Formula	Space group	System	Functional	Remark	Result
VCrPt$_4$	Pmmm	+3% uniaxial strain along [010]	HSE06	-	density of states within about 0.2 eV of the Fermi level 0.500 states/eV per atom; spin polarisation near the Fermi level 20.24 %
TiAl3-type NbGa$_3$	-	+1.6% uniaxial strain along [001]	PBEsol+SOC	-	density of states within about 0.2 eV of the Fermi level 0.169 states/eV per atom; mean Fermi velocity 3.410 10⁵ m/s
Sc3Ni2Zn	P4/mmm	+1.2% biaxial strain in the (100) plane	BLYP	-	density of states within about 0.2 eV of the Fermi level 0.746 states/eV per atom; energy relative to the unstrained cell 2.435 meV/atom; mean in-plane stress, positive in tension 1.788 GPa
TiSTe	R-3m	-	vdW-DF-cx	-	density of states within about 0.2 eV of the Fermi level 0.422 states/eV per atom
LaB$_2$C$_2$	I4/mcm	-	rev-vdW-DF2	-	density of states within about 0.2 eV of the Fermi level 0.166 states/eV per atom
Hf$_2$AlB$_6$	P6/mmm	-	PBEsol	-	density of states within about 0.2 eV of the Fermi level 0.141 states/eV per atom; shear modulus (Hill average) 193.8 GPa; Young's modulus (Hill average) 458.4 GPa; elastic constant C11 550.3 GPa; elastic constant C12 106.8 GPa; elastic constant C13 122.1 GPa
Ag4SnSb	P4/mmm	+0.5% biaxial strain in the (110) plane	PBEsol+SOC	-	density of states within about 0.2 eV of the Fermi level 0.331 states/eV per atom
BaHfBi$_2$	R$\bar{3}$m	+2% biaxial strain in the (0001) plane	PBEsol	-	density of states within about 0.2 eV of the Fermi level 0.251 states/eV per atom; mean Fermi velocity 5.484 10⁵ m/s; energy relative to the unstrained cell 4.833 meV/atom; mean in-plane stress, positive in tension 1.145 GPa
RuPb2	I4/mcm	at 4.5 GPa	HSE06	-	density of states within about 0.2 eV of the Fermi level 0.502 states/eV per atom
YRh$_2$NiB	P4/mmm	+2% uniaxial strain along [100]	LDA	-	density of states within about 0.2 eV of the Fermi level 0.069 states/eV per atom
NbAg4	I4/m	-1% biaxial strain in the (001) plane	WC	-	density of states within about 0.2 eV of the Fermi level 0.953 states/eV per atom
Cu$_3$Te$_2$	P4mm	on the lattice of Ag3Te2	PBEsol	doubtful: a control may not isolate what it is meant to, or may not be quite as described	density of states within about 0.2 eV of the Fermi level 0.460 states/eV per atom; Drude plasma energy (mean over directions) 2.950 eV; Drude plasma energy (in the basal plane) 3.479 eV; Drude plasma energy (along c) 1.378 eV; resistivity times mean free path, ρλ (mean over directions) 26.07 10⁻¹⁶ Ω m²; resistivity times mean free path, ρλ (in the basal plane) 19.17 10⁻¹⁶ Ω m²
CdSn3Se4	P4/mmm	+3% shear strain between [100] and [001]	r²SCAN	-	density of states within about 0.2 eV of the Fermi level 0.075 states/eV per atom; energy relative to the unstrained cell 1.312 meV/atom; shear stress 0.533 GPa
Cu$_2$Ag$_2$Zn	I4/mmm	on the lattice of Pd2Ag2Zn	PBEsol	-	density of states within about 0.2 eV of the Fermi level 0.296 states/eV per atom
Ni$_2$AuSn$_2$	P3m1	at 9 GPa	BLYP	-	density of states within about 0.2 eV of the Fermi level 0.433 states/eV per atom
WCuAl4	P4/mmm	-	PBEsol	-	density of states within about 0.2 eV of the Fermi level 0.401 states/eV per atom; Drude plasma energy (mean over directions) 4.430 eV; Drude plasma energy (in the basal plane) 4.348 eV; Drude plasma energy (along c) 4.590 eV; resistivity times mean free path, ρλ (mean over directions) 15.78 10⁻¹⁶ Ω m²; resistivity times mean free path, ρλ (in the basal plane) 15.93 10⁻¹⁶ Ω m²